Computed values

compound	symmetry	system	method	remark	result
Al<sub>3</sub>Ni<sub>2</sub>	#164	C at a vacancy trap on the Al sublattice, the lowest of the inequivalent Al sites, C next to 4 Ni and 1 Al, including the vacancy's formation, C taken from diamond, removed Al referred to the pure element	RPBE on rescaled r2SCAN geometries	not checked against measurements	solution energy (without zero-point energy) 4.23 eV
MoSi<sub>2</sub>	#139	point defect Zn<sub>Mo</sub>, rich limits set by the pure elements or spontaneous vacancies, ignoring other compounds	PBEsol on r2SCAN geometries	not checked against measurements; may not be converged with the cell's size	solution energy (Mo-rich, Zn from bulk Zn) 3.85 eV; solution energy (Si-rich, Zn from bulk Zn) 2.05 eV
a-Si<sub>4</sub>O<sub>5</sub>N<sub>2</sub>	-	one HF molecule, at one cell's lowest site, centred 2.6 Å from the nearest atom of the undisturbed glass, closest contact H to N 1.62 Å	r2SCAN on r2SCAN+rVV10 geometries	not checked against measurements; a learned potential made the glass; for the intact gas, which may also react with the glass	solution energy (from the free gas, negative if bound) -0.43 eV
AlRh	#221	point defect O<sub>i</sub>, most stable site, O next to 2 Al, O taken from O2 gas	PBEsol on rescaled r2SCAN geometries	not checked against measurements	solution energy (without zero-point energy) 0.35 eV; solution energy (with zero-point energy from r2SCAN) 0.38 eV
Ni	#225	F–vacancy complex, ferromagnetic, F next to 9 Ni, including the vacancy's formation, F taken from HF with release of H2	RPBE	not checked against measurements	solution energy (without zero-point energy) 3.30 eV; solution energy (with zero-point energy) 3.21 eV
Au	#225	O–vacancy complex, O next to 3 Au, including the vacancy's formation, O taken from O2 gas	r2SCAN+rVV10 on rescaled r2SCAN geometries	not checked against measurements	solution energy (without zero-point energy) 1.26 eV; solution energy (with zero-point energy from r2SCAN) 1.26 eV
Ni3Si	Pm-3m	B trapped at a vacancy of Ni, B next to 8 Ni and 4 Si, including the vacancy's formation, B taken from B2H6 with release of H2, removed Ni referred to the pure element	RPBE on rescaled r2SCAN geometries	not checked against measurements	solution energy (without zero-point energy) 1.19 eV; solution energy (with zero-point energy from r2SCAN) 0.81 eV
AlIr	#221	O at a vacancy trap on the Al sublattice, O next to 4 Al and 1 Ir, one Ir atom moved from its own site to a site of Al, including the vacancy's formation, O taken from O2 gas, removed Al referred to the pure element	PBEsol on rescaled r2SCAN geometries	not checked against measurements; the real crystal is probably full of vacancies, unlike this ideal one	solution energy (without zero-point energy) 1.65 eV; solution energy (with zero-point energy from r2SCAN) 1.67 eV
NiAl	Pm-3m	P trapped at a vacancy of Al, P next to 8 Ni and 6 Al, including the vacancy's formation, P taken from P2 gas, removed Al referred to the pure element	RPBE on rescaled r2SCAN geometries	not checked against measurements	solution energy (without zero-point energy) 0.44 eV; solution energy (with zero-point energy from r2SCAN) 0.46 eV
ScAl<sub>3</sub>	#221	point defect Ta<sub>Sc</sub>, rich limits set by the pure elements or spontaneous vacancies, ignoring other compounds	optB86b-vdW on r2SCAN geometries	not checked against measurements	solution energy (Al-rich, Ta from bulk Ta) -0.71 eV; solution energy (Sc-rich, Ta from bulk Ta) 1.21 eV
Ta<sub>2</sub>N	#162	point defect Co<sub>Ta</sub>	PBEsol on r2SCAN geometries	not checked against measurements	solution energy (against bulk Co and bulk Ta) 2.43 eV
RuAl	Pm-3m	interstitial O, most stable site, O next to 2 Al and 4 Ru, O taken from O2 gas	PBEsol on rescaled r2SCAN geometries	not checked against measurements	solution energy (without zero-point energy) -0.78 eV; solution energy (with zero-point energy from r2SCAN) -0.74 eV
TiSi	#62	B at a vacancy trap on the Si sublattice, B next to 2 Si and 7 Ti, including the vacancy's formation, B taken from α-rhombohedral B, removed Si referred to the pure element	PBEsol on rescaled r2SCAN geometries	not checked against measurements	solution energy (without zero-point energy) 0.65 eV
Ta	Im-3m	interstitial Si	RPBE on r2SCAN geometries	not checked against measurements	solution energy (against bulk Si) 2.24 eV
AlCo	#221	Cl at a vacancy trap on the Al sublattice, Cl next to 8 Co and 1 Al, including the vacancy's formation, Cl taken from Cl2 gas, removed Al referred to the pure element	r2SCAN+rVV10 on rescaled r2SCAN geometries	not checked against measurements; run without spin, though r2SCAN would give the crystal moments	solution energy (without zero-point energy) 5.28 eV; solution energy (with zero-point energy from r2SCAN) 5.30 eV
amorphous MgSiO3	-	one H2 molecule, at one cell's lowest site, centred 2.36 Å from the nearest atom of the undisturbed glass, closest contact H to O 2.32 Å	r2SCAN on r2SCAN+rVV10 geometries	not checked against measurements; a learned potential made the glass	solution energy (from the free gas, negative if bound) 0.13 eV
CoSi<sub>2</sub>	#225	point defect Ti<sub>Co</sub>	optB86b-vdW on r2SCAN geometries	not checked against measurements	solution energy (against bulk Ti and bulk Co) 2.18 eV
Si<sub>32</sub>C<sub>16</sub>O<sub>48</sub>H<sub>32</sub> model of organosilicate glass (SiCOH) in which one bridge in four is CH<sub>2</sub>	-	one HCl molecule, at one cell's lowest site, centred 2.56 Å from the nearest atom of the undisturbed glass, closest contact H to O 1.74 Å	r2SCAN on r2SCAN+rVV10 geometries	not checked against measurements; the glass is a bond-switching model	solution energy (from the free gas, negative if bound) -0.24 eV
TiB<sub>2</sub>	#191	point defect Si<sub>B</sub>	PBEsol on r2SCAN geometries	not checked against measurements; may not be converged with the cell's size	solution energy (against bulk Si and bulk B) 3.01 eV
AlTi	#123	C at a vacancy trap on the Ti sublattice, C next to 2 Al and 3 Ti, including the vacancy's formation, C taken from CH4 with release of H2, removed Ti referred to the pure element	RPBE on rescaled r2SCAN geometries	not checked against measurements; run without spin, though r2SCAN would give the crystal moments; a site further from the vacancy may bind it more	solution energy (without zero-point energy) 2.97 eV; solution energy (with zero-point energy from r2SCAN) 2.43 eV
TiN	Fm-3m	Au on N's site, rich limits set by the pure elements or spontaneous vacancies, ignoring other compounds	PBEsol on r2SCAN geometries	not checked against measurements	solution energy (Ti-rich, Au from bulk Au) 5.42 eV; solution energy (N-rich, Au from bulk Au) 7.96 eV
Mo_i in amorphous W<sub>2</sub>C	-	relaxed from the largest voids, mean over sites	RPBE on r2SCAN geometries	not checked against measurements; a learned potential made the glass	solution energy (against bulk Mo) 0.77 eV
H-containing amorphous SiBCN (8 at.% H, simulated as Si<sub>28</sub>B<sub>24</sub>N<sub>54</sub>C<sub>8</sub>H<sub>10</sub>)	-	one H2O molecule, at one cell's lowest site, centred 2.12 Å from the nearest atom of the undisturbed glass, closest contact O to Si 1.86 Å	rev-vdW-DF2 on r2SCAN+rVV10 geometries	not checked against measurements; the glass is a bond-switching model; for the intact gas, which may also react with the glass	solution energy (from the free gas, negative if bound) -0.83 eV
Nb_i in amorphous Ta<sub>4</sub>N<sub>5</sub>	-	relaxed from the largest voids, mean over sites	PBEsol on r2SCAN geometries	not checked against measurements; a learned potential made the glass	solution energy (against bulk Nb) -0.79 eV